Simulation summary

1. LiBa2CuO4 (P4/mmm): N12 bulk modulus B<sub>0</sub> 89 GPa